DFT results

AgCu2Bi intermetallic (space group F-43m) by DFT (PBE) → density of states within about 0.2 eV of the Fermi level 0.359 states/eV per atom, mean Fermi velocity 7.641 10⁵ m/s
Al4TeSeP2 (space group Fmm2), pressurized to 6 GPa by revTPSS → density of states within about 0.2 eV of the Fermi level 0.335 states/eV per atom
Pd2GeSi (space group P21), biaxially strained by +1.2% in the (001) plane by DFT-LDA → density of states within about 0.2 eV of the Fermi level 0.309 states/eV per atom
TiS (titanium sulfide) (space group P-6m2), ε_[0001] = -1%, uniaxial by DFT (PBE) (remark: doubtful) → density of states within about 0.2 eV of the Fermi level 0.212 states/eV per atom
Ta3SiC4 (space group P-43m), +1.5% shear, axes [001] and [110] by DFT (PBE) → density of states within about 0.2 eV of the Fermi level 0.540 states/eV per atom, energy relative to the unstrained cell 0.822 meV/atom, shear stress 1.329 GPa
CuGaO2 (space group Cmc21), at 10 GPa by DFT-LDA (remark: doubtful) → density of states within about 0.2 eV of the Fermi level 0.111 states/eV per atom
Zr2Nb3C2N3 (space group R3m), pressurized to 12 GPa by r²SCAN+rVV10 → density of states within about 0.2 eV of the Fermi level 0.314 states/eV per atom
Co2HfSi2 (cobalt hafnium silicide) (space group I4/mmm), pressurized to 8 GPa by DFT (PBE) → density of states within about 0.2 eV of the Fermi level 0.482 states/eV per atom
LaLi intermetallic (space group Pm-3m) by DFT (PBE) → density of states within about 0.2 eV of the Fermi level 1.583 states/eV per atom, mean Fermi velocity 3.590 10⁵ m/s
Si2GeSn (space group P3m1), ε_[11-20] = +1.6%, uniaxial by DFT (PBEsol) → density of states within about 0.2 eV of the Fermi level 0.067 states/eV per atom, energy relative to the unstrained cell 1.887 meV/atom, uniaxial stress, positive in tension 1.671 GPa
Ge3C (space group P3m1) by DFT (PBEsol) → density of states within about 0.2 eV of the Fermi level 0.151 states/eV per atom
ZrTiGe2 (zirconium titanium germanide) (space group Pmma), +3% shear, axes [010] and [001] by optB86b-vdW → density of states within about 0.2 eV of the Fermi level 0.476 states/eV per atom
LaCo2B2 (lanthanum cobalt boride) (space group I4/mmm), biaxially strained by +1.6% in the (001) plane by DFT-LDA → density of states within about 0.2 eV of the Fermi level 0.463 states/eV per atom, energy relative to the unstrained cell 6.960 meV/atom, mean in-plane stress, positive in tension 5.355 GPa
CoFe intermetallic (space group Pm-3m) by WC → density of states within about 0.2 eV of the Fermi level 0.749 states/eV per atom, mean Fermi velocity 3.385 10⁵ m/s, spin polarisation near the Fermi level -63.43 %, largest spin moment on one atom 2.717 μB [observed: ordered moment 2.9 μB (for Fe, ordered alloy, neutron diffraction and magnetometer)]
CoSe (cobalt selenide) (space group P63/mmc), pressurized to 4 GPa by DFT (PBEsol) → density of states within about 0.2 eV of the Fermi level 0.876 states/eV per atom, mean Fermi velocity 3.308 10⁵ m/s
Cs2BaZrS4 (cesium barium zirconium sulfide) (space group P-3m1) by DFT (PBE) → density of states within about 0.2 eV of the Fermi level 1.013 states/eV per atom